First-principles data

Task: estimate the RPBE at r²SCAN's lattice result for S_N–Ca_Ga in wurtzite GaN (trigonal C_3v center, charge q = 0).
Answer: mean distance from S to 3 Ga neighbours (for the defect's S) 2.226 Å